{"compound": "Cl-substituted m-HfO2(-111), initially bare, with 3.1 O per nm² removed and 2 Cl added for each", "system": "reaction O(surface) + Cl2(g) → 2 Cl(surface) + 1/2 O2(g), 1.31 nm² slab cell", "method": "r²SCAN+rVV10", "remark": "not checked against measurements", "mean ΔE_rxn from zero up to this coverage [eV]": -1.27}
{"compound": "F-covered Mo(100) at a coverage of 20.2 F atoms/nm², starting from the clean surface", "system": "reaction F(g) → F(surface), 0.79 nm² slab cell", "method": "RPBE//r²SCAN+rVV10", "remark": "r2SCAN+rVV10 missed its lab check; a rebuilt layer, which a real surface needn't reach; r2SCAN+rVV10's magnetism here may be an artefact", "mean ΔE_rxn from zero up to this coverage [eV]": -4.31}
{"compound": "Br-covered Au(100) at a coverage of 0.7 Br atoms/nm², starting from the clean surface", "system": "reaction HBr(g) → Br(surface) + 1/2 H2(g), 1.34 nm² slab cell", "method": "rev-vdW-DF2//r²SCAN+rVV10", "remark": "r2SCAN+rVV10 missed its lab check", "mean ΔE_rxn from zero up to this coverage [eV]": -0.82}
{"compound": "4H-SiC(0001), with one H on each top Si atom, after adsorbing 1.0 HF per nm²", "system": "reaction HF(g) → HF(surface, split or whole), 0.98 nm² slab cell", "method": "RPA@PBEsol//r²SCAN+rVV10", "remark": "r2SCAN+rVV10 missed its lab check on metals; a rebuilt layer, which a real surface needn't reach; on the hexagonally stacked one of this polytype's two terraces", "mean ΔE_rxn from zero up to this coverage [eV]": 0.21}
{"compound": "(10-10) face of β-Si3N4, initially adsorbate-free, following HF uptake of 0.8 molecules/nm²", "system": "reaction HF(g) → HF(surface, split or whole), 1.32 nm² slab cell", "method": "HSE06//r²SCAN+rVV10", "remark": "not checked against measurements; a rebuilt layer, which a real surface needn't reach", "mean ΔE_rxn from zero up to this coverage [eV]": -4.63}
{"compound": "α-cristobalite SiO2(101) precovered with 4.9 F/nm², with 2.5 O/nm² each then replaced by 2 F", "system": "reaction O(surface) + F2(g) → 2 F(surface) + 1/2 O2(g), 1.63 nm² slab cell", "method": "HSE06//r²SCAN+rVV10", "remark": "not checked against measurements", "mean ΔE_rxn from zero up to this coverage [eV]": -3.94}
{"compound": "F-covered Cu(110) at a coverage of 2.8 F atoms/nm², starting from the clean surface", "system": "reaction F(g) → F(surface), 0.72 nm² slab cell", "method": "RPBE//r²SCAN+rVV10", "remark": "r2SCAN+rVV10 missed its lab check", "mean ΔE_rxn from zero up to this coverage [eV]": -3.85}
{"compound": "initially bare rutile TiO2(110), after replacing 1.7 O per nm² by 2 F each", "system": "reaction O(surface) + F2(g) → 2 F(surface) + 1/2 O2(g), 1.15 nm² cell", "method": "r²SCAN+rVV10", "remark": "not checked against measurements; a rebuilt layer, which a real surface needn't reach; sensitive to the slab's thickness", "mean ΔE_rxn from zero up to this coverage [eV]": -5.13}
{"compound": "NiAl (110) surface, bare before adsorption, with 8.7 × 10¹⁴ S atoms/cm² adsorbed", "system": "reaction 1/2 S2(g) → S(surface), 0.92 nm² slab cell", "method": "r²SCAN+rVV10", "remark": "this method missed its lab check; a rebuilt layer, which a real surface needn't reach", "mean ΔE_rxn from zero up to this coverage [eV]": -2.25, "average reaction energy from 4.3 per nm² to this coverage [eV]": -1.88}
{"compound": "initially bare MgO(100) after substitution of 8.5 O per nm², each by 2 F", "system": "reaction O(surface) + 2 HF(g) → 2 F(surface) + H2O(g), 1.41 nm² slab cell", "method": "r²SCAN+rVV10", "remark": "not checked against measurements; a rebuilt layer, which a real surface needn't reach", "mean ΔE_rxn from zero up to this coverage [eV]": -2.39, "average reaction energy from 5.7 per nm² to this coverage [eV]": -2.36}
{"compound": "H-covered Al(110) at a coverage of 6.7 H atoms/nm², starting from the clean surface", "system": "reaction H(g) → H(surface), 0.90 nm² slab cell", "method": "r²SCAN+rVV10", "remark": "this method missed its lab check; a rebuilt layer, which a real surface needn't reach", "mean ΔE_rxn from zero up to this coverage [eV]": -2.37}
{"compound": "Si(111) terminated with 1 ML H (one per top Si atom) and loaded with 1.7 HF/nm²", "system": "reaction HF(g) → HF(surface, split or whole), 1.15 nm² slab cell", "method": "HSE06//r²SCAN+rVV10", "remark": "r2SCAN+rVV10 missed its lab check on metals; a rebuilt layer, which a real surface needn't reach", "mean ΔE_rxn from zero up to this coverage [eV]": -0.72, "average reaction energy from 0.9 per nm² to this coverage [eV]": -1.19}
{"compound": "initially bare Si0.5Ge0.5(100), with buckled dimers (p(2×2)), after adsorbing 13.1 F per nm²", "system": "reaction F(g) → F(surface), 1.23 nm² slab cell", "method": "r²SCAN+rVV10", "remark": "this method missed its lab check on metals; a rebuilt layer, which a real surface needn't reach; one random arrangement of the alloy", "mean ΔE_rxn from zero up to this coverage [eV]": -5.27}
{"compound": "RuAl (110) surface, bare before adsorption, with 12.0 × 10¹⁴ Cl atoms/cm² adsorbed", "system": "reaction HCl(g) → Cl(surface) + 1/2 H2(g), 1.00 nm² slab cell", "method": "RPBE//r²SCAN+rVV10", "remark": "r2SCAN+rVV10 missed its lab check; a rebuilt layer, which a real surface needn't reach; r2SCAN+rVV10's magnetism here may be an artefact", "mean ΔE_rxn from zero up to this coverage [eV]": -0.56}
{"compound": "O-covered Ru(0001) at a coverage of 7.9 O atoms/nm², starting from the clean surface", "system": "reaction 1/2 O2(g) → O(surface), 0.76 nm² slab cell", "method": "RPBE//r²SCAN+rVV10", "remark": "r2SCAN+rVV10 missed its lab check", "mean ΔE_rxn from zero up to this coverage [eV]": -2.28, "average reaction energy from 5.3 per nm² to this coverage [eV]": -1.94}
{"compound": "Cl-covered Ag(111) at a coverage of 10.4 Cl atoms/nm², starting from the clean surface", "system": "reaction Cl(g) → Cl(surface), 0.86 nm² slab cell", "method": "rev-vdW-DF2//r²SCAN+rVV10", "remark": "r2SCAN+rVV10 missed its lab check; a rebuilt layer, which a real surface needn't reach", "mean ΔE_rxn from zero up to this coverage [eV]": -2.72}